Calculated properties

## K₂ThCu₂S₄ (C2/m), +1% isotropic strain within the (100) plane
r²SCAN results
largest K–ligand distance in the first coordination shell: 3.745 Å
ε⊥ (normal to the (100) plane): -0.517 %

## ordered Rb₀.₇₅K₀.₂₅I (Cmmm)
r²SCAN results
largest K–ligand distance in the first coordination shell: 3.608 Å